Computed values

formula, symmetry, system, functional, surface energy γ [J m-2]
copper tin telluride (Cu2SnTe3), #44, (031) surface, r2SCAN+rVV10, 0.44
La2Zr2O7, Fd-3m, (111) surface, r²SCAN, 1.11
LaCuOSe, #129, (103) surface, r²SCAN, 0.74
intermetallic TcCoGa, #107, (001) surface, r²SCAN, 2.15